Q: What does LAK on r²SCAN geometries give for a Ga atom (bonded to 5 O; 3.94 Å from the defect) at an O vacancy (charge 0; the missing O was bonded to 3 Ga; nearest metals Ga at 1.3 Å, Ga at 1.7 Å, Ga at 2.4 Å, Ga at 3.3 Å and Ga at 3.7 Å) in Ga2O3 (amorphous) (remark: such values missed their lab check; a learned potential made the glass)?
A: The quadrupole coupling C_Q of ⁷¹Ga is -7.8 MHz.